O vacancy at the 180° domain boundary on the (010) plane in polar Pca2₁ HfO2, with the tetragonal pattern kept and the polar layers in register, at +1% biaxial strain across the polar axis, charge 0, defect at (0.25, 0.75, 0.25) of the non-polar parent's cell, 3-fold O site, one defect per 53 Å² of wall, wall moving with oxygen staying in its cation tetrahedron by HSE06 on r2SCAN+rVV10 geometries (remark: not checked against measurements) => energy barrier for the DW to step through the point defect, easy direction of motion 0.164 eV, activation energy for the domain wall to step through the defect (harder direction) 0.165 eV, largest overall uphill energy for the domain wall to get past the defect, easier of the two directions 0.392 eV, overall energy barrier for the domain wall to pass the defect, harder direction 0.393 eV, energy barrier for moving the defect-free domain wall over the same wall area 0.318 eV
W-doped 180° (100) domain wall (W on the Hf site) in the polar orthorhombic Pca2_1 phase of HfO2, with the tetragonal pattern kept and the polar layers in register, charge +2, defect at (0, 0, 0) of the non-polar parent's cell, one defect per 51 Å² of wall, wall moving with oxygen staying in its cation tetrahedron by PBEsol on r2SCAN+rVV10 geometries (remark: not checked against measurements; the fixed cell favours places midway through a step; depends on the cell's width; uncorrected for its images' field, which can attract the wall) => energy barrier for the DW to step through the point defect, easy direction of motion 0.581 eV, activation energy for the domain wall to step through the defect (harder direction) 0.585 eV, largest overall uphill energy for the domain wall to get past the defect, easier of the two directions 0.581 eV, overall energy barrier for the domain wall to pass the defect, harder direction 0.585 eV